Computed values

At the scalar-relativistic r²SCAN level, an isolated neutral Nb–Cd atom pair (in the lowest electronic state located) shows a highest occupied orbital energy (0.3 Å apart) of -3.93 eV, a highest occupied orbital energy (0.35 Å apart) of -3.60 eV, a highest occupied orbital energy (0.4 Å apart) of -4.11 eV, a highest occupied orbital energy (0.45 Å apart) of -3.31 eV, a highest occupied orbital energy (0.5 Å apart) of -4.54 eV and a highest occupied orbital energy (0.6 Å apart) of -3.80 eV.
At the scalar-relativistic r²SCAN level, an isolated neutral Pd–Sb atom pair (in the lowest electronic state located) shows a highest occupied orbital energy (1.4 Å apart) of -5.08 eV, a highest occupied orbital energy (1.5 Å apart) of -4.91 eV, a highest occupied orbital energy (1.6 Å apart) of -4.81 eV, a highest occupied orbital energy (1.8 Å apart) of -4.65 eV, a highest occupied orbital energy (2 Å apart) of -4.71 eV and a highest occupied orbital energy (2.2 Å apart) of -4.84 eV.